First-principles data

- trigonal Ge1 S1 Se1 in P3m1: PBE+D3(BJ) softest optical mode frequency at q = 0 (negative if unstable) 28.84 cm^-1
- hexagonal Re1 Se4 Ti1 in P-6m2: GGA-PBEsol (remark: doubtful: it includes the strain energy of another functional's geometry) formation energy from the elements -0.5 eV/atom
- Al1 Ga2 In3 Se6, sheet: rVV10 calculated VBM–CBM gap 1.4 eV
- monoclinic C4 Hf2 W1 Zr1 in C2/m: GGA-PBE N(E) within ~0.2 eV of EF 0.303 states/eV per atom
- trigonal As1 Mn1 Sb1 V1 in P3m1, at 6 GPa: PET-OMat-S (machine-learned potential) volume 17 A^3/atom
- cubic Cu1 Te1 in F-43m: GGA-PBE bulk modulus B0 55 GPa
- orthorhombic Cd2 Mg2 S3 Se1 in Cmmm, (010)-plane biaxial strain: +2%: RPBE calculated VBM–CBM gap 0.2 eV
- chromatite (CaCrO4), (001)-plane biaxial strain: -1.5%: GGA-PBE softest optical mode frequency at q = 0 (negative if unstable) 64.56 cm^-1, mean clamped-ion dielectric constant 3.616, n_avg (long-wavelength limit, mean over directions) 1.901, double refraction (ne − no) 0.108
- Pt4GeSi in P-6m2: GGA-PBE N(E) within ~0.2 eV of EF 0.454 states/eV per atom
- hexagonal N5 Nb3 Zr2 in P-6m2: PET-OMat-S (machine-learned potential) second-order elastic constant C44 144.8 GPa, isotropic Poisson ratio (VRH) 0.243, longitudinal wave velocity of the polycrystalline aggregate 8.050 km/s, transverse sound velocity vt of the polycrystalline aggregate 4.690 km/s, Debye temperature (elastic) 684.7 K
- cubic ordered AlAs0.25Sb0.75 in P-43m: GGA-PBE second-order elastic constant C44 40.15 GPa
- GeSiO4 in C2221, +3% biaxial strain in the (001) plane: GGA-PBEsol elastic strain energy 3.828 meV/atom, average in-plane stress (σxx + σyy)/2 (tensile > 0) 1.486 GPa
- rhombohedral ordered In0.5Ga0.5P in R3m, (0001)-plane biaxial strain: -1%: GGA-PBE volume 23 A^3/atom
- RbNaO in P4/nmm, at 1.5 GPa: WC volume 21 A^3/atom
- dolomite-type MgCdC2O6: GLLB-SC (remark: doubtful) mh* (harmonic average over directions) 3.764 m_0
- rhombohedral Cu1 Mn2 Ni1 Sb2 in R3m, +1.6% axial strain in the [0001] direction: LDA magnetic moment 1.4 μB per atom
- orthorhombic Fe1 O4 Sb1 in F222, (100)-plane biaxial strain: +1.6%: LDA+U maximum atom-resolved spin moment 4.019 μB
- orthorhombic B1 Br4 Na1 in Cmcm: GGA-PBEsol mh* (harmonic average over directions) 2.173 m_0
- rhombohedral ordered Cd0.5Zn0.5S in R3m: PET-OMat-S (machine-learned potential) softest optical mode frequency at q = 0 (negative if unstable) 55.15 cm^-1
- LaOCl, sheet: GGA-PBE E_vac − E_VBM 7.3 eV
- monoclinic Ni1 Pd1 Pt2 Si4 in Pm, at 8 GPa: LDA calculated VBM–CBM gap 0.0 eV
- CuAu-ordered Ga2AsSb in P-4m2, +1% biaxial strain in the (001) plane: PET-OMat-S (machine-learned potential) elastic strain energy 1.421 meV/atom, average in-plane stress (σxx + σyy)/2 (tensile > 0) 0.830 GPa
- tetragonal Mg1 O2 Sn1 in P4mm: PBE+rVV10L (remark: doubtful) electron effective mass m* 0.53 m_0
- tetragonal Ca2 Ni1 O6 V1 in P4/mmm: GGA-PBEsol (remark: doubtful) N(E) within ~0.2 eV of EF 0.155 states/eV per atom
- ZrO2 in P42/nmc, -1.2% uniaxial strain along [001]: GGA-PBEsol softest optical mode frequency at q = 0 (negative if unstable) 129.8 cm^-1
- NiAs-type PtBi: LDA N(E) within ~0.2 eV of EF 0.464 states/eV per atom, mean carrier speed at the Fermi energy 8.983 10⁵ m/s
- monoclinic O6 Sn5 in P21/c: HSE06@PBE calculated minimum direct band gap 2.526 eV
- RuCoNiSi6 in Imm2, +1% biaxial strain in the (001) plane: GGA-PBE N(E) within ~0.2 eV of EF 0.393 states/eV per atom, elastic strain energy 2.012 meV/atom, average in-plane stress (σxx + σyy)/2 (tensile > 0) 2.160 GPa
- Fe22InC6 in Fm-3m: GGA-PBE formation energy from the elements 0.1 eV/atom
- AlCu2GaO4 in P-3m1: GGA-PBEsol volume 10 A^3/atom
- Sb2B3N5 in R3m: r²SCAN N(E) within ~0.2 eV of EF 0.292 states/eV per atom
- orthorhombic P2 S6 Zr1 in Fdd2, (100)-plane biaxial strain: -1.2%: GGA-PBEsol calculated VBM–CBM gap 2.0 eV